Formula  Symmetry  System  Method  Remark  Result
Sr2MnSi2O7  P-421m  -  PBEsol  -  largest local magnetic moment (spin contribution) 4.065 μ_B
Ru5Co2  No. 166  -  PBEsol  -  unit-cell parameter a 2.635 Å; length of lattice vector c 44.30 Å; ρ 11.66 g/cc; mean NN distance 2.561 Å; minimum nearest-neighbour distance 2.429 Å
BaLaNO  No. 29  (100)-oriented surface, 3.7 Å thick  PBEsol  -  surface energy per unit area 0.60 J/m²
KGaPo2  No. 140  -  r2SCAN+D3(BJ)-ATM  -  calculated band gap Eg 0.55 eV
RhPtGa4  No. 123  point defect Pb_Ga, on 1 of 16 sublattice sites  PET-OMAD-S (machine-learned potential)  -  energy of substitution 1.08 eV
HfTi2SiO8  No. 44  (100)-oriented surface, 9.6 Å thick  LAK  doubtful: it includes the strain energy of another functional's geometry  surface energy per unit area 1.04 J/m²
Ga3AlP2Sb2  No. 35  neutral point defect v_Ga (site 1 of 2), pure-element reservoirs, 32-atom supercell  LDA  doubtful: it includes the strain energy of another functional's geometry  defect formation enthalpy ΔHf 2.65 eV
Ti2Rh  I4/mmm  Li substituting for Rh, 1 in 9  r2SCAN+SOC  -  energy of substitution 2.40 eV